{"compound": "beta-SiC", "system": "Si-site Mo (MoSi), 3C polytype, charge +1, spin 1/2, about D2d symmetry, nucleus: Mo with 4 C at 1.98 Å, part of the defect and with the most spin", "method": "PBEsol on HSE06 geometries", "remark": "not checked against measurements", "molybdenum-95 NQCC [MHz]": -4.97}